Simulation summary

Task: estimate the DFT-r2SCAN result for platinum telluride (PtTe) (R3̄m).
Answer: cohesive energy (Ec) 4.35 eV atom⁻¹